First-principles data

## SbCl3 (antimony trichloride), 2D slab
HSE results
computed minimum direct band gap: 3.709 eV

## Cd3HgS2Se2 (P3m1), biaxially strained by +1% in the (0001) plane
GGA-PBE results
computed minimum direct band gap: 0.266 eV

## rock-salt tin telluride
DFT-LDA results
longitudinal wave speed cL in a polycrystal: 3.748 km/s
shear sound speed (polycrystalline): 2.201 km/s
elastic Debye temperature θD: 233.3 K
expt.: longitudinal speed of sound = 3.23 km/s (298 K), transverse speed of sound = 1838 m/s, Debye temperature = 170.5 K (NaCl structure, from elastic constants, from room-temperature elastic constants)

## rutile SnO2 (P42/mnm), -2% biaxial strain in the (110) plane
GGA-PBEsol results
E(ε) − E(0): 17.04 meV per atom
average in-plane stress (tensile positive): -11.50 GPa